| crystal | symmetry | system | theory | remark | isotropic hyperfine interaction with the ²⁹Si nucleus [MHz] | anisotropic HF interaction constant b for ²⁹Si (defined by A∥ = a + 2b) [MHz] |
|---|---|---|---|---|---|---|
| diamond cubic Si | Fd-3m | complex formed by substitutional Pt and an interstitial H atom, charge 0, spin 1/2, about Cs symmetry, nucleus: Si with 4 Si at 2.35 to 2.36 Å, 3.95 Å from the atom with the most spin, mean of 2 alike | r2SCAN on HSE06 geometries | the isotropic part lacks core polarization | -18.3 | -3.15 |